Computed values

Calculations on Y2O3 in R-3c with DFT-PBEsol yield a length of lattice vector a of 5.753 Å and a lattice parameter c of 14.94 Å.